Crystal & System & Method & Remark & ΔE$_{b}$ for electron capture, q = -1 (classical, from potential energy curves along the configuration coordinate) [eV] & Marcus barrier for conduction-band electron capture by the -1 charge state [eV] \\
\hline
monoclinic HfO$_{2}$ & lead at the hafnium position (PbHf), μ$_{tot}$(q = -1) = 1 μB, μ$_{tot}$(q = -2) = 0 μB & r²SCAN & one charge is never the lowest (negative U); such barriers missed their lab check, and real ones can be far lower & 0.43 & 0.44 \\